Calculated properties

* SrCaO2 in P4/mmm, neutral Ca interstitial, 32-atom cell: TASK (remark: doubtful) total spin moment m$_{s}$ of the cell 0.148 μ_B, highest spin magnetic moment among all atomic sites 0.122 μ_B
* Be$_{3}$CdZn$_{2}$Te$_{6}$ in P3m1: r2SCAN unit-cell edge length a 8.379 Å, lattice constant c 21.00 Å
* Sn$_{2}$Ge$_{3}$C in Cm: r2SCAN average volume per atom 22 Å^3/atom
* AmI$_{2}$ in P2$_{1}$/c: r2SCAN highest spin magnetic moment among all atomic sites 6.887 μ_B
* CoNiB in Fdd2, (010) slab, 4.6 Å slab: PBEsol+SOC surface energy σ 2.6 J m-2
* BaMgPt$_{2}$Al in I-4m2, (100) slab, 6.4 Å slab: PBEsol workfunction 3.6 eV
* CsVCl$_{6}$ in F-43m: HSE06 calculated largest gap near E$_{F}$ 2.157 eV, calculated energy gap between occupied and unoccupied states 2.157 eV
* In$_{2}$Si$_{2}$O$_{7}$ in Fd-3m, In-site Pb (PbIn), site fraction 1/8: AM05 (remark: doubtful) total spin moment m$_{s}$ of the cell 0.102 μ_B, highest spin magnetic moment among all atomic sites 0.031 μ_B
* double perovskite Sc$_{2}$MnNiO$_{6}$: HISS (remark: not the ground state) total magnetic moment per atom 0.5 μB per atom
* Cs$_{2}$HOCl, thin (010)-oriented layer, thickness ≈ 9 Å, indices referred to the ordered cell: HISS VBM depth below vacuum 6.3 eV
* Zr8N7 in C2/m: HSE06 near-Fermi-level density of states (DOS, window half-width ≈ 0.4 eV) 0.270 states/eV per atom
* In$_{7}$P$_{3}$AsSb$_{3}$ in Cm, neutral P on the In site (PIn) (site 6 of 7), 42-atom supercell: r2SCAN average outward breathing displacement of the defect's nearest neighbours -0.107 Å, maximum host-atom displacement 0.180 Å
* Zr$_{3}$CuAl$_{3}$Ge$_{2}$ in P-62m, neutral Al monovacancy (VAl), 27-atom supercell: LDA near-Fermi-level density of states (DOS, window half-width ≈ 0.4 eV) 0.537 states/eV per atom
* ZnSb$_{2}$ in P4$_{3}$2$_{1}$2, (001) slab, 10.5 Å slab: HSE06 VBM depth below vacuum 4.8 eV
* Al$_{5}$B$_{2}$P$_{2}$As$_{5}$ in R3m, Al-site Si (SiAl) (site 2 of 5), site fraction 1/15: PBEsol substitution energy E$_{sub}$ 1.2 eV
* Ti2Ni2AlBi in #122: PBEsol E$_{f}$ -0.4 eV/atom
* Hf$_{2}$TiSe$_{4}$Te$_{2}$ in C2/m, Hf-site Sb (SbHf), site fraction 1/6: BEEF-vdW (remark: doubtful: it includes the strain energy of another functional's geometry) substitution energy E$_{sub}$ 3.2 eV
* Nb$_{2}$W$_{2}$S$_{3}$Se$_{5}$ in Pm: r²SCAN+D3(BJ) near-Fermi-level density of states (DOS, window half-width ≈ 0.4 eV) 0.385 states/eV per atom
* Ta$_{2}$Mo$_{2}$S$_{3}$Se$_{5}$ in P3m1, neutral S on the Se site (SSe) (site 1 of 5), 48-atom supercell, referenced to the pure elements: r²SCAN+SOC (remark: doubtful: it includes the strain energy of another functional's geometry) E$_{f}$ -0.4 eV
* Ti$_{2}$SnN, thin (11-20)-oriented layer, thickness ≈ 8 Å, indices referred to the ordered cell: PBEsol workfunction 3.7 eV
* Mg$_{3}$Y$_{3}$Zn$_{2}$Al in P31m, neutral Zn monovacancy (VZn), 27-atom supercell, referenced to the pure elements: HSE06 (remark: doubtful: it includes the strain energy of another functional's geometry) E$_{f}$ 1.7 eV
* Cd$_{3}$Zn$_{2}$Se$_{2}$Te$_{3}$ in Imm2, (010) slab, 8.7 Å slab: HSE06 surface energy σ 0.2 J m-2
* PbCdSn$_{2}$Se$_{4}$ in P2/m, neutral Sn monovacancy (VSn) (site 2 of 2), 32-atom supercell, referenced to the pure elements: WC (remark: doubtful: it includes the strain energy of another functional's geometry) E$_{f}$ 1.5 eV
* delafossite CuAlO2 in R-3m, Ir substituting for Cu, 1 in 16: vdW-DF-C09 (remark: doubtful: the moment doesn't fit the electron count, so bands are partly filled on this k-mesh) total spin moment m$_{s}$ of the cell 1.024 μ_B, highest spin magnetic moment among all atomic sites 0.722 μ_B
* MgZn2Te3 in I-4m2, neutral Te vacancy (next to 4 Zn), 30-atom cell, from the pure elements: HSE06 (remark: doubtful: it includes the strain energy of another functional's geometry) E$_{f}$ 3.3 eV
* HNiOCl in R3m, (010) slab, 8.1 Å slab: PBEsol surface energy σ 0.4 J m-2
* TiPt$_{2}$SSe$_{5}$ in P3m1, S-site Sb (SbS), site fraction 1/4: HSE06+D3(BJ) near-Fermi-level density of states (DOS, window half-width ≈ 0.4 eV) 0.191 states/eV per atom
* HfTiV$_{2}$Se$_{8}$ in C2/m, 2D sheet, 2-layer stack: HSE06+D3(BJ) (remark: doubtful: this k-mesh is coarse for a metal) workfunction 5.9 eV
* RhAl$_{3}$S$_{6}$ in R-3: PBEsol electron effective mass m* 0.64 m_e
* CsBiSTe in R3m, neutral Te monovacancy (VTe), 28-atom supercell: r2SCAN average outward breathing displacement of the defect's nearest neighbours -0.228 Å, maximum host-atom displacement 0.540 Å
* Y$_{2}$CSe in R-3m: r²SCAN+SOC (remark: doubtful: the gap is so narrow that the bands may be crossed or inverted) calculated VBM–CBM gap 0.0 eV
* Au$_{3}$Ag$_{4}$ in Immm, (010) slab, 4.1 Å slab: HSE12s (remark: doubtful) workfunction 4.6 eV